Cr1 O6 Sb1 Sr2 in #225; r²SCAN+SOC; MAE/V -0.011 MJ/m³; magnetic anisotropy ΔE -0.0083 meV per magnetic atom